Calculated properties

r2SCAN on r2SCAN+rVV10 geometries run on amorphous Al2O3 surface with OH at an areal density of 7.2 nm⁻², surface Al atom (bonded to 4 O; 3.0 Å below the adsorbate-free surface's top heavy atom) beside reacted Hf(NEtMe)4 (turned into C12H33HfN4 (with H from the slab, on O)), adsorption density 0.45 nm⁻² (remark: one small patch, and a learned potential made the glass; the surface is metastable, as it has a lower form; other products may be lower) finished: Al Bader charge (ground state) = 2.48 e, q_Bader(Al) with the core hole (hole charge included) = 2.94 e